DFT results

PBEsol+DMFT gives the point defect Ir_Al in copper aluminum oxide CuAl₂O₄ in Fd3̄m (with 25% iridium) a largest paramagnetic-state d-shell local moment at long times of 0.960 μ_B and an instantaneous d-shell moment (maximum over sites) of 0.986 μ_B.